Within r2SCAN on HSE06 geometries, a defect pair of a H interstitial defect and C at the N position in hexagonal BN (at the measured lattice, charge -1, spin 1/2, about C3v symmetry, nucleus: H with 1 C at 1.29 Å, part of the defect and with the most spin) (remark: this charge is never the stable one) is found to have an isotropic hyperfine constant a of the ¹H nucleus of 238 MHz, a ¹H dipolar hyperfine coupling T (A∥ = a_iso + 2T) of 21.8 MHz and a Voronoi spin population of the atom of 0.186 electrons.
Within PBEsol on HSE06 geometries, Si on Hf's site next to interstitial H in HfSiO4 (I41/amd) (charge +2, spin 1/2, about C1 symmetry, nucleus: H with 1 O at 0.98 Å, part of the defect, 2.79 Å from the atom with the most spin) is found to have an isotropic hyperfine constant a of the ¹H nucleus of 0.04 MHz, a ¹H dipolar hyperfine coupling T (A∥ = a_iso + 2T) of 2.03 MHz and a Voronoi spin population of the atom of -0.001 electrons.
Within DD-PBE0 on HSE06 geometries, a defect pair of a H interstitial defect and Al at the La position in hexagonal La2O3 (P-3m1, no. 164) (charge 0, spin 1/2, about C1 symmetry, nucleus: H with 1 O at 0.98 Å and 3 La at 2.69 to 2.92 Å, part of the defect, 2.69 Å from the atom with the most spin) (remark: this charge is never the stable one; the cell is far too small for this state) is found to have an isotropic hyperfine constant a of the ¹H nucleus of 0.23 MHz, a ¹H dipolar hyperfine coupling T (A∥ = a_iso + 2T) of 0.80 MHz and a Voronoi spin population of the atom of 0.003 electrons.
Within DD-PBE0 on HSE06 geometries, a defect pair of a H interstitial defect and N at the O position in B1 MgO (charge +1, spin 1/2, about Cs symmetry, nucleus: H with 1 N at 1.02 Å and 3 Mg at 1.89 to 1.94 Å, part of the defect, 1.02 Å from the atom with the most spin) is found to have an isotropic hyperfine constant a of the ¹H nucleus of -48.6 MHz, a ¹H dipolar hyperfine coupling T (A∥ = a_iso + 2T) of 25.4 MHz and a Voronoi spin population of the atom of 0.048 electrons.
Within DD-PBE0 on HSE06 geometries, a defect pair of a H interstitial defect and F at the O position in alpha-quartz GeO2 (P3_121, no. 152) (charge +1, spin 1/2, about C1 symmetry, nucleus: H with 1 O at 0.99 Å, part of the defect, 2.47 Å from the atom with the most spin) (remark: this charge is never the stable one) is found to have an isotropic hyperfine constant a of the ¹H nucleus of 8.49 MHz, a ¹H dipolar hyperfine coupling T (A∥ = a_iso + 2T) of 4.45 MHz and a Voronoi spin population of the atom of 0.009 electrons.
A defect pair of a H interstitial defect and W at the Hf position in HfZrO4 (Pc, no. 7) (polar orthorhombic phase, Hf and Zr in alternate (001) planes, charge +1, spin 1, about C1 symmetry, nucleus: H with 1 O at 0.97 Å, 1 W at 2.41 Å and 1 Zr at 2.41 Å, part of the defect, 2.41 Å from the atom with the most spin) was studied in DD-PBE0 on HSE06 geometries, where its isotropic hyperfine constant a of the ¹H nucleus equals 5.69 MHz, its ¹H dipolar hyperfine coupling T (A∥ = a_iso + 2T) equals 4.60 MHz and its Voronoi spin population of the atom equals 0.017 electrons.
A defect pair of a H interstitial defect and La at the Hf position in HfO2 (Pca2_1, no. 29) (charge -1, spin 1/2, about C1 symmetry, nucleus: H with 1 O at 1.61 Å, 2 Hf at 2.21 to 2.48 Å and 1 La at 2.34 Å, part of the defect and with the most spin) was studied in r2SCAN on HSE06 geometries (remark: this charge is never the stable one; the electron may be partly the host's own), where its isotropic hyperfine constant a of the ¹H nucleus equals 904 MHz, its ¹H dipolar hyperfine coupling T (A∥ = a_iso + 2T) equals 5.37 MHz and its Voronoi spin population of the atom equals 0.495 electrons.
A defect pair of a H interstitial defect and Al at the Zr position in m-ZrO2 (charge -1, spin 1/2, about C1 symmetry, nucleus: H with 1 O at 0.97 Å, part of the defect, 2.6 Å from the atom with the most spin) was studied in HSE06 hybrid DFT (remark: this charge is never the stable one), where its isotropic hyperfine constant a of the ¹H nucleus equals 2.82 MHz, its ¹H dipolar hyperfine coupling T (A∥ = a_iso + 2T) equals 2.25 MHz, its Voronoi spin population of the atom equals 0.009 electrons and its integrated s spin density inside the atomic PAW sphere equals 0.001 electrons.